Calculated properties

compound  case  method  remark  result
W in place of one Si atom 0.5 Å below the Si-terminated tetragonal WSi2(112) surface  -  BEEF-vdW on rescaled rev-vdW-DF2 geometries  the same calculation in rev-vdW-DF2 missed its lab check on pure metals  substitution energy (W taken from solid W, Si returned to solid Si) 2.03 eV; segregation energy (from the like site 4.4 Å deep, negative if this site is favored) -0.30 eV
one Sc-for-Si substitution 0.6 Å deep in C54-type TiSi2(111) with Si termination  axes a < b < c  rev-vdW-DF2  this method missed its lab check on pure metals; the clean surface is partly reconstructed; metastable, as a structure with a displaced host atom lies over 1 eV lower  substitution energy (Sc taken from solid Sc, Si returned to solid Si) 0.57 eV; segregation energy (from the like site 4.4 Å deep, negative if this site is favored) -0.34 eV
Ga in place of one Ru atom 2.3 Å below the stepped Ru(10-15) surface  -  BEEF-vdW on rescaled rev-vdW-DF2 geometries  the same calculation in rev-vdW-DF2 missed its lab check on pure metals  substitution energy (Ga taken from gaseous GaH3 minus 3/2 H2, Ru returned to solid Ru) -1.74 eV; segregation energy (from the like site 3.9 Å deep, negative if this site is favored) -0.24 eV
B in place of one Ni atom 1.6 Å below the Ni/Si-terminated NiSi(010) surface  axes b < a < c, B relaxes off the site  RPBE on rescaled rev-vdW-DF2 geometries  the same calculation in rev-vdW-DF2 missed its lab check on pure metals  substitution energy (B taken from gaseous BH3 minus 3/2 H2, Ni returned to ferromagnetic solid Ni) 1.37 eV; segregation energy (from the like site 5.0 Å deep, negative if this site is favored) -0.63 eV
one Si dopant at a first-layer Pd lattice site of the Pd(111) slab  -  r²SCAN+rVV10 on rescaled rev-vdW-DF2 geometries  the same calculation in rev-vdW-DF2 missed its lab check on pure metals  substitution energy (Si taken from solid Si, Pd returned to solid Pd) -2.25 eV; segregation energy (from the like site 4.5 Å deep, negative if this site is favored) -0.26 eV
substitutional Ta impurity at a lattice site 2.2 Å beneath the (110) surface of Nb  -  rev-vdW-DF2  this method missed its lab check on pure metals  substitution energy (Ta taken from solid Ta, Nb returned to solid Nb) -0.04 eV; segregation energy (from the like site 4.6 Å deep, negative if this site is favored) -0.02 eV
substitutional P at the Ti site 4.0 Å below the Al-terminated Al3Ti(110) surface  P relaxes off the site  RPBE on rescaled rev-vdW-DF2 geometries  the same calculation in rev-vdW-DF2 missed its lab check on pure metals  substitution energy (P taken from gaseous PH3 minus 3/2 H2, Ti returned to solid Ti) 1.82 eV
Ti in place of one Ir atom 0.6 Å below the Si-terminated IrSi(011) surface  axes b < a < c  BEEF-vdW on rescaled rev-vdW-DF2 geometries  the same calculation in rev-vdW-DF2 missed its lab check on pure metals  substitution energy (Ti taken from solid Ti, Ir returned to solid Ir) 0.34 eV; segregation energy (from the like site 3.5 Å deep, negative if this site is favored) 0.32 eV
Ti in place of one Ru atom 1.3 Å below the Al-terminated RuAl(100) surface  -  RPBE on rescaled rev-vdW-DF2 geometries  the same calculation in rev-vdW-DF2 missed its lab check on pure metals  substitution energy (Ti taken from solid Ti, Ru returned to solid Ru) 0.66 eV; segregation energy (from the like site 4.3 Å deep, negative if this site is favored) 0.75 eV
fluorine incorporated at one Si lattice site 0.4 Å beneath the ZrSi2(021) surface (Si-terminated)  axes c < a < b, F relaxes off the site  r²SCAN+rVV10 on rescaled rev-vdW-DF2 geometries  the same calculation in rev-vdW-DF2 missed its lab check on pure metals  substitution energy (F taken from gaseous HF minus ½ H2, Si returned to solid Si) -1.18 eV; segregation energy (from the like site 5.3 Å deep, negative if this site is favored) -2.77 eV
substitutional Sb impurity at a lattice site 2.2 Å beneath the (111) surface of Rh  -  rev-vdW-DF2  this method missed its lab check on pure metals  substitution energy (Sb taken from gaseous SbH3 minus 3/2 H2, Rh returned to solid Rh) -1.91 eV; segregation energy (from the like site 4.3 Å deep, negative if this site is favored) -0.22 eV
Cu on W's site in amorphous W2N  mean over sites  PBEsol on r²SCAN geometries  not checked against measurements; a learned potential made the glass  substitution energy (against bulk Cu and bulk W) 0.46 eV
substitutional S impurity at a lattice site 2.1 Å beneath the (110) surface of Mo  -  rev-vdW-DF2  this method missed its lab check on pure metals  substitution energy (S taken from gaseous H2S minus H2, Mo returned to solid Mo) 1.09 eV; segregation energy (from the like site 4.4 Å deep, negative if this site is favored) 0.17 eV
substitutional Zn on one Si site 4.4 Å below the Si-terminated (112) surface of tetragonal MoSi2  -  RPBE on rescaled rev-vdW-DF2 geometries  the same calculation in rev-vdW-DF2 missed its lab check on pure metals  substitution energy (Zn taken from solid Zn, Si returned to solid Si) 1.25 eV
one Sn dopant at a first-layer W lattice site of the W(110) slab  -  BEEF-vdW on rescaled rev-vdW-DF2 geometries  the same calculation in rev-vdW-DF2 missed its lab check on pure metals  substitution energy (Sn taken from solid α-Sn, W returned to solid W) -1.24 eV; segregation energy (from the like site 4.4 Å deep, negative if this site is favored) -3.12 eV
Mg substituting for one Al atom at a depth of 2.2 Å in Al/Rh-terminated RhAl(110)  -  r²SCAN+rVV10 on rescaled rev-vdW-DF2 geometries  the same calculation in rev-vdW-DF2 missed its lab check on pure metals  substitution energy (Mg taken from solid Mg, Al returned to solid Al) 1.08 eV; segregation energy (from the like site 4.3 Å deep, negative if this site is favored) 0.22 eV
P in place of one N atom 4.8 Å below the N-terminated ε-TaN(10-11) surface  -  RPBE on rescaled rev-vdW-DF2 geometries  the same calculation in rev-vdW-DF2 missed its lab check on pure metals  substitution energy (P taken from gaseous PH3 minus 3/2 H2, N returned to gaseous NH3 minus 3/2 H2) 2.83 eV
substitutional O at the Ti site 5.1 Å below the Si/Ti-terminated Ti5Si3(0001) surface  O relaxes off the site  RPBE on rescaled rev-vdW-DF2 geometries  the same calculation in rev-vdW-DF2 missed its lab check on pure metals; metastable, as the impurity lies lower away from the site  substitution energy (O taken from gaseous H2O minus H2, Ti returned to solid Ti) 0.72 eV
substitutional O at the Ti site 0.4 Å below the Si/Ti-terminated TiSi(210) surface  axes b < c < a, O relaxes off the site  BEEF-vdW on rescaled rev-vdW-DF2 geometries  the same calculation in rev-vdW-DF2 missed its lab check on pure metals; metastable, as the impurity lies over 1 eV lower away from the site  substitution energy (O taken from gaseous H2O minus H2, Ti returned to solid Ti) 1.86 eV; segregation energy (from the like site 5.1 Å deep, negative if this site is favored) -1.64 eV
substitutional O impurity at a lattice site 4.1 Å beneath the (111) surface of Cu  O relaxes off the site  BEEF-vdW on rescaled rev-vdW-DF2 geometries  the same calculation in rev-vdW-DF2 missed its lab check on pure metals  substitution energy (O taken from gaseous H2O minus H2, Cu returned to solid Cu) 2.54 eV
Ta substituting for one Ru atom at a depth of 4.2 Å in Ru/Si-terminated RuSi(110) (CsCl structure)  -  r²SCAN+rVV10 on rescaled rev-vdW-DF2 geometries  the same calculation in rev-vdW-DF2 missed its lab check on pure metals  substitution energy (Ta taken from solid Ta, Ru returned to solid Ru) 2.31 eV
Mo_Si in NbSi2(10-12) (Si-terminated, top-plane site)  Mo relaxes off the site  BEEF-vdW on rescaled rev-vdW-DF2 geometries  the same calculation in rev-vdW-DF2 missed its lab check on pure metals  substitution energy (Mo taken from solid Mo, Si returned to solid Si) 2.29 eV; segregation energy (from the like site 4.1 Å deep, negative if this site is favored) 0.10 eV
Mo in place of one Si atom 4.4 Å below the Co/Si-terminated CoSi(100) surface  -  BEEF-vdW on rescaled rev-vdW-DF2 geometries  the same calculation in rev-vdW-DF2 missed its lab check on pure metals; the clean slab may be magnetic  substitution energy (Mo taken from solid Mo, Si returned to solid Si) 2.07 eV
Ge in place of one Si atom in the top plane of the Si-terminated TaSi2(10-12) surface  -  RPBE on rescaled rev-vdW-DF2 geometries  the same calculation in rev-vdW-DF2 missed its lab check on pure metals  substitution energy (Ge taken from solid Ge, Si returned to solid Si) -0.13 eV; segregation energy (from the like site 4.2 Å deep, negative if this site is favored) -0.67 eV
substitutional Ni impurity at a lattice site 4.6 Å beneath the (111) surface of Pt  -  BEEF-vdW on rescaled rev-vdW-DF2 geometries  the same calculation in rev-vdW-DF2 missed its lab check on pure metals; magnetic, but relaxed without spin  substitution energy (Ni taken from ferromagnetic solid Ni, Pt returned to solid Pt) -0.17 eV
one tungsten atom incorporated in MnP-type RhSi at the silicon lattice site 2.6 Å below the (011) surface terminated by silicon  axes b < a < c  rev-vdW-DF2  this method missed its lab check on pure metals; a whole plane shifted sideways, so it may depend on the slab's size  substitution energy (W taken from solid W, Si returned to solid Si) 2.80 eV
Ta_Si defect 3.5 Å beneath the Ni-terminated (100) surface of δ-Ni2Si  axes b < a < c  r²SCAN+rVV10 on rescaled rev-vdW-DF2 geometries  the same calculation in rev-vdW-DF2 missed its lab check on pure metals; the clean slab may be magnetic; metastable, as a structure with a displaced host atom lies lower  substitution energy (Ta taken from solid Ta, Si returned to solid Si) 1.80 eV
substitutional Zr at the Sc site 4.9 Å below the Al/Sc-terminated Al3Sc(111) surface  -  BEEF-vdW on rescaled rev-vdW-DF2 geometries  the same calculation in rev-vdW-DF2 missed its lab check on pure metals  substitution energy (Zr taken from solid Zr, Sc returned to solid Sc) -0.21 eV
substitutional N at the Si site 2.1 Å below the Sc-terminated ScSi(010) surface  axes c < a < b  r²SCAN+rVV10 on rescaled rev-vdW-DF2 geometries  the same calculation in rev-vdW-DF2 missed its lab check on pure metals; run without spin, though it may be magnetic  substitution energy (N taken from gaseous NH3 minus 3/2 H2, Si returned to solid Si) 1.36 eV; segregation energy (from the like site 5.4 Å deep, negative if this site is favored) -0.41 eV
substitutional I at the Mo site 1.5 Å below the Si-terminated Mo3Si(110) surface  I relaxes off the site  RPBE on rescaled rev-vdW-DF2 geometries  the same calculation in rev-vdW-DF2 missed its lab check on pure metals; metastable, as the impurity lies lower away from the site  substitution energy (I taken from gaseous HI minus ½ H2, Mo returned to solid Mo) 2.24 eV; segregation energy (from the like site 4.1 Å deep, negative if this site is favored) -3.41 eV
Al-terminated θ-CuAl2(001) with one Cu atom 1.0 Å below the surface replaced by As  As relaxes off the site  BEEF-vdW on rescaled rev-vdW-DF2 geometries  the same calculation in rev-vdW-DF2 missed its lab check on pure metals  substitution energy (As taken from gaseous AsH3 minus 3/2 H2, Cu returned to solid Cu) -1.05 eV; segregation energy (from the like site 3.5 Å deep, negative if this site is favored) -1.76 eV
substitutional Co impurity at a lattice site 4.6 Å beneath the (110) surface of Ta  -  RPBE on rescaled rev-vdW-DF2 geometries  the same calculation in rev-vdW-DF2 missed its lab check on pure metals; a lower magnetic state may have been missed  substitution energy (Co taken from ferromagnetic solid Co, Ta returned to solid Ta) -0.03 eV